First-principles data

[DFT (r2SCAN)] amorphous InGaZnO4 (cooled at 3 K/ps), Ga atom (bonded to 5 O at 1.87 to 2.13 Å) (the lower in coupling of 2 such), defect-free, quenched sample 3 (remark: such values missed their lab check; a learned potential made the glass): quadrupole coupling C_Q of ⁷¹Ga = -15.6 MHz, field-gradient asymmetry η = 0.48
[ωB97M-V//r2SCAN+rVV10] methylated a-SiO2 slab modeling SiOCH, bearing 2.8 Si-CH3 groups and 1.4 OH groups per nm², reaction O-H* + SiH3(nBu) → O-SiH2(nBu)* + H2 (SiH3(nBu) = butylsilane), 1.45 nm² cell (remark: not checked against measurements; one patch of a glass that a learned potential made; the slab may have a lower form): reaction energy (from the separated reactants to the adsorbed products) = -1.44 eV, reaction energy (from the separated reactants to the separated products) = -1.38 eV, desorption energy of the gaseous product = 0.06 eV